When Ru₂CoNi₂Al₃ (R3m) is calculated with r2SCAN, the formation energy per atom is -0.51 eV per atom.
When HfTiGe (P4/nmm) is calculated with HSE06, the density of states within about 0.4 eV of the Fermi energy is 0.583 states/eV per atom.
When Ir at the Ru position (Ir_Ru) (next to 1 Ag, 7 Al, 2 Co and 4 Ru) in Ru₃CoAgAl₅ (Cm) (1 in 9) is calculated with HSE06 (remark: doubtful: it includes the strain energy of another functional's geometry), the substitution energy E_sub is -0.28 eV.
When a (1 0 0) slab of BaAl₂Ge₂ (I4/mmm) (6.4 Å film) is calculated with MACE-MPA-0 (machine-learned potential), the E_surf is 0.74 J m⁻².
We ran r2SCAN on BaSn₂O₃ (C2/c) and found that its formation energy per atom is -1.97 eV per atom.
When BaSr₅O₆ (C2/m) is calculated with PBEsol, the formation energy per atom is -2.77 eV per atom.
We ran HSE06 on Al₄P₂AsSb (I4̄) and found that its theoretical maximum bandgap in the neighbourhood of the Fermi energy is 1.838 eV and its theoretical energy gap between occupied and unoccupied states is 1.838 eV.
When a (101̄0) slab of MgCuAs (P6₃mc) (17.7 Å film) is calculated with r2SCAN, the E_surf is 1.16 J m⁻².
We ran MS1 on Pb at the Al position (Pb_Al) (next to 4 P) in ordered AlP₀.₇₅As₀.₂₅ (Pmm2) (1 in 16) and found that its net magnetic moment of the simulation cell (spin only) is 0.996 μ_B and its largest on-site spin moment is 0.120 μ_B.
When Pd₂In (Pnma) is calculated with r2SCAN, the lattice parameter a is 5.674 Å, the lattice constant b is 4.222 Å, the c-axis length is 8.273 Å, the density ρ is 10.98 g/cm3, the average nearest-neighbor distance is 2.727 Å and the shortest interatomic distance is 2.715 Å.
We ran PBEsol on Na substituting for Li in LiBaOH (P4/nmm) (1 in 8) and found that its theoretical maximum bandgap in the neighbourhood of the Fermi energy is 2.114 eV and its theoretical energy gap between occupied and unoccupied states is 2.114 eV.
We ran PBEsol on a nanosheet of SnPt₂O₆ (C2/m) (2 layers) and found that its electron affinity χ is 5.19 eV.